First-principles data

RhSbS (space group P213), (001) surface, 6.0 Å film | MACE-MPA-0 (machine-learned potential) | surface energy per unit area: 0.8 J/m2
ordered AlP0.5As0.5 (space group #146), Ge_Al defect (site 3 of 4), 1-in-16 replacement | LDA (remark: doubtful) | total spin moment ms of the cell: 0.001 μB | maximum local spin moment: 0.000 μB
Pb2CdSeTe2 (space group Imm2), (010) surface, 12.4 Å film | PBEsol | VBM depth below vacuum: 4.3 eV
orthorhombic silicon diselenide, Ru_Si defect, 1-in-12 replacement | rVV10 | total spin moment ms of the cell: 2 μB | maximum local spin moment: 1.057 μB
ordered Si0.5Ge0.5(010) surface (space group #69), H-terminated 14.3 Å slab | HSEsol | calculated energy band gap: 0.9 eV [lab value: Si0.5Ge0.5 (alloy, amorphous): optical gap 1.45 eV (film, hydrogenated a-Si,Ge:H, about 50 at.% Ge, glow discharge, Tauc plot)]
Pt12W (space group #204) | r2SCAN+D3(BJ) (remark: doubtful: it includes the strain energy of another functional's geometry) | ΔHf: -0.1 eV/atom
ordered TiTa0.5Nb0.5C2 (space group #166), V_Ti[0] defect, 32-site supercell | r²SCAN | density of electronic states g(E) within roughly 0.4 eV on either side of the Fermi level: 0.241 states/eV per atom
antiperovskite Ba3SnO (space group Pm-3m), S substituting for O, 1 in 8 | GAM | energy of substitution: 1.6 eV